Calculated properties

| formula | system | method | remark | result |
|---|---|---|---|---|
| perovskite CaTiO3 with 1 Ca replaced by La and 1 Ti by Ga in a supercell of 8 formula units | one quasi-random atomic arrangement, lattice vectors frozen at their stress-free values, symmetry P1, pseudo-cubic axes a, b, c from shortest to longest, one domain at 0 K | LDA | the same calculation in r2SCAN+rVV10 missed its lab check; the cell is polar, so this may be a frozen ferroelectric's response; r2SCAN+rVV10 overestimates undoped CaTiO3's permittivity | average static dielectric constant 133; static κ along the a axis 91.8; static permittivity εb 185; c-axis static dielectric constant 124 |
| ZrO2, tetragonal, S.G. P42/nmc, 12.5% of cation sites occupied by Ce | εxx = εyy = 0% referred to the polar phase's (111) plane, this phase's own lowest-energy orientation, one SQS realization, Zr28Ce4O64 | LDA | the same calculation in r2SCAN+rVV10 missed its lab check | one third of the trace of the static dielectric tensor at fixed strain 39.6; out-of-plane static dielectric constant (constant strain, fourfold axis ~55° from the surface normal) 38.1; lowest principal static κ at fixed strain 23.1; middle principal static relative permittivity at fixed strain 46.1; maximum principal static dielectric constant, strain-clamped 49.6 |
| perovskite BaTiO3 with 1 N for O and 1 F for O in 8 formula units | lowest arrangement found, stress-free, space group Cm, pseudocubic axes a ≤ b ≤ c, single domain at 0 K and fixed strain | LDA | the same calculation in r2SCAN+rVV10 missed its lab check; a very soft mode makes the permittivity uncertain along one axis; functionals disagree over twofold along one direction; the cell is polar, so this may be a frozen ferroelectric's response | average static dielectric constant 570; static κ along the a axis 840; static permittivity εb 840; c-axis static dielectric constant 33.9 |
| P42/nmc-phase Hf0.5Zr0.5O2 whose cation sites are 6.25% Ga and whose O sites are 1.56% vacant, the vacancies compensating the dopant | εxx = εyy = 0% referred to the polar phase's (111) plane, this phase's own lowest-energy orientation, one SQS realization, Hf15Zr15Ga2O63 | GGA-PBEsol | the same calculation in r2SCAN+rVV10 missed its lab check; the tetragonal cell is distorted, and is tetragonal only on average; linear only in small fields | one third of the trace of the static dielectric tensor at fixed strain 54.1; out-of-plane static dielectric constant (constant strain, fourfold axis ~55° from the surface normal) 57.3; lowest principal static κ at fixed strain 20.4; middle principal static relative permittivity at fixed strain 66.7; maximum principal static dielectric constant, strain-clamped 75.1 |
| ZrO2:La,F (P21/c monoclinic) with 6.25% cation-site La and 3.12% anion-site F | stress-free, Zr30La2O62F2 SQS supercell, one configuration | GGA-PBEsol | - | one third of the trace of the static dielectric tensor at fixed strain 21.0; lowest principal static κ at fixed strain 17.6; middle principal static relative permittivity at fixed strain 21.7; maximum principal static dielectric constant, strain-clamped 23.8 |
| polar orthorhombic (Pca21) ZrO2 with Al on 6.25% of the cation sites, Sc on 6.25% of the cation sites and compensating vacancies on 3.12% of the O sites | stress-free, one quasi-random Zr28Al2Sc2O62 cell | HSE | the polar phase is strongly distorted; a more distorted form of the stress-free polar phase is lower; linear only in small fields | one third of the trace of the static dielectric tensor at fixed strain 30.7; ε11^S (static, a = long axis) 20.3; b-axis static k value at fixed strain 28.1; ε33^S (static, polar axis c) 43.6 |
| ZrO2 in the polar orthorhombic Pca2_1 structure with La replacing 6.25% of the cations and O vacancies on 1.56% (compensating) and 3.12% (uncompensated) of the O sites | stress-free, Zr30La2O61 SQS supercell, one configuration | r2SCAN+rVV10 | not checked against measurements; the gap is narrow, which makes responses unsure | one third of the trace of the static dielectric tensor at fixed strain 26.8; orientationally averaged ε∞ 5.87; ε11^S (static, a = long axis) 22.4; b-axis static k value at fixed strain 27.5; ε33^S (static, polar axis c) 30.5 |
| P42/nmc-phase HfO2 whose cation sites are 12.5% Sc and whose O sites are 3.12% vacant, the vacancies compensating the dopant | εxx = εyy = +2% referred to the polar phase's (001) plane, this phase's own lowest-energy orientation, one SQS realization, Hf28Sc4O62 | r2SCAN+rVV10 | this method missed its lab check; the tetragonal cell is distorted, and is tetragonal only on average | one third of the trace of the static dielectric tensor at fixed strain 27.3; static relative permittivity perpendicular to the film plane, strain held fixed, 4-fold axis lying in the plane 30.5; lowest principal static κ at fixed strain 17.7; middle principal static relative permittivity at fixed strain 24.8; maximum principal static dielectric constant, strain-clamped 39.2 |
| polar orthorhombic (Pca2_1) ZrO2, Gd on 12.5% of cation sites, Si on 6.25% of cation sites, compensating O vacancies on 3.12% of O sites | stress-free, Zr26Gd4Si2O62 SQS supercell, one configuration | r²SCAN | the polar phase is strongly distorted | one third of the trace of the static dielectric tensor at fixed strain 30.8; ε11^S (static, a = long axis) 23.3; b-axis static k value at fixed strain 28.7; ε33^S (static, polar axis c) 40.5 |
| polar o-ZrO2 co-doped on the cation sublattice with Ga (6.25%) and Ta (6.25%) | stress-free, Zr28Ga2Ta2O64 SQS supercell, one configuration | LDA | - | one third of the trace of the static dielectric tensor at fixed strain 25.4; ε11^S (static, a = long axis) 21.1; b-axis static k value at fixed strain 27.7; ε33^S (static, polar axis c) 27.4 |
| polar orthorhombic (Pca21) ZrO2 with Sc on 6.25% of the cation sites and compensating vacancies on 1.56% of the O sites | (111) film at -3% biaxial strain, one quasi-random Zr30Sc2O63 cell | GGA-PBEsol | not checked against measurements | one third of the trace of the static dielectric tensor at fixed strain 25.3; static dielectric constant perpendicular to the film plane at constant strain 26.1; orientationally averaged ε∞ 5.47; ε11^S (static, a = long axis) 21.0; b-axis static k value at fixed strain 25.6; ε33^S (static, polar axis c) 29.4 |
| tetragonal (P42/nmc) Hf0.5Zr0.5O2 with Sc on 6.25% of the cation sites, compensating vacancies on 1.56% of the O sites and uncompensated vacancies on 1.56% of the O sites | stress-free, one quasi-random Hf15Zr15Sc2O62 cell | r2SCAN+rVV10 | this method missed its lab check; linear only in small fields | one third of the trace of the static dielectric tensor at fixed strain 43.4; lowest principal static κ at fixed strain 19.7; middle principal static relative permittivity at fixed strain 45.8; maximum principal static dielectric constant, strain-clamped 64.8 |